Calculated properties

hydroxylated (-111) surface of monoclinic HfO2 with 2.3 terminal and 2.3 bridging OH groups per nm², C atom (in C2H6HfO2; bonded to 3 H and O; C-O 1.43 Å) of the adsorbed product of the step O-H* + O-Hf(OMe)3* → (O)2Hf(OMe)2* + MeOH (earlier: Hf(OMe)4 monomer binds at O-H and loses OMe as MeOH), at a coverage of 0.76/nm² by HSE06 ΔSCF on r2SCAN+rVV10 geometries (remark: not checked against measurements; the product may have lower forms) -> core-level C 1s binding-energy shift (relative to C bonded to 3 H and O in gaseous Hf(OMe)4) -1.09 eV
[Au(OH)2]⁻ anion in water, linear, spin multiplicity 1 by B3LYP-D4/C-PCM with no outer waters -> O-H bond length of the most positive H 0.969 Å, zero-point energy 63.9 kJ/mol, harmonic wavenumber of the symmetric stretch of the bonds to Au 503 cm-1, coordination number of Au 2
NH3 on the AlN(0001) surface with 3/4 ML OH and 1/4 ML H2O on the top Al atoms, coverage 1.00 per nm², reacted: NH4 (with H from the surface, unbound) by RPBE-D3//r2SCAN+rVV10 (remark: not checked against measurements; the slab has an unscreened polarization field; the surface is metastable, as it has a lower form; other products may be lower) -> reactive adsorption energy from the gas (negative if exothermic) -0.75 eV
a stack of α-In2Se3-type Ga2Se3 (fourfold side down), α-In2Se3-type Ga2Se3 (fourfold side up) and α-In2Se3-type Ga2Se3 (fourfold side down) (bottom to top) in AbBcA BaCcB CaAbC stacking, sites lettered from the bottom, anions in capitals by DFT (LDA) (remark: not checked against measurements) -> valence band maximum relative to the vacuum above -6.116 eV, conduction band minimum relative to the vacuum above -5.427 eV
zinc-blende InP (F-43m), Bi on P's site, neutral, 1e20 defects/cm³, 300 K, relaxation-time approximation by PBEsol (partly with r2SCAN force constants) + T-matrix and Boltzmann transport (remark: the same calculation in r2SCAN missed its lab check) -> phonon frequency (below which 50% of the heat is carried) 1.5 THz, phonon mean free path (below which 50% of the heat is carried) 220 nm
isolated neutral S–Ar atom pair, energies in the center-of-mass system, collision at zero impact parameter, lowest state found by scalar-relativistic MP2 (remark: not checked against measurements; less sure, as one determinant describes the pair poorly) -> distance of closest approach (at 3000 eV) 0.2779 Å
a-Si3N4 slab terminated by NH2 (4.3 nm⁻²) and NH (4.3 nm⁻²), reaction Ru(PhEt)(Et-chd) → Ru(PhEt)* + Et-chd (Ru(PhEt)(Et-chd) = (1-ethyl-1,4-cyclohexadiene)(ethylbenzene)ruthenium) at a full inhibitor layer of butanal (bound by butanal → C4H8O*; 0.9 per nm²), lateral cell area 1.16 nm², under 10 Pa of gas by transition-state theory on r2SCAN+rVV10 (remark: not checked against measurements; from a constrained structure, not a true saddle; its edge-sharing tetrahedra may be unusually reactive; one patch of a glass that a learned potential made; the slab has a lower form; with estimated vibrations) -> log10 of the net rate per site in s⁻¹, ignoring competing reactions (150 °C) -17.8, log10 of the net rate per site in s⁻¹, ignoring competing reactions (250 °C) -13.4, log10 of the net rate per site in s⁻¹, ignoring competing reactions (350 °C) -10.4
isolated neutral Kr–Te atom pair, lowest electronic state found, relative to the separated-atom limit by scalar-relativistic CCSD(T) (remark: not checked against measurements) -> interaction energy (2.6 Å apart) 1.177 eV, interaction energy (2.8 Å apart) 0.762 eV, interaction energy (3 Å apart) 0.395 eV, interaction energy (3.25 Å apart) 0.160 eV, interaction energy (3.5 Å apart) 0.053 eV, interaction energy (3.75 Å apart) 0.007 eV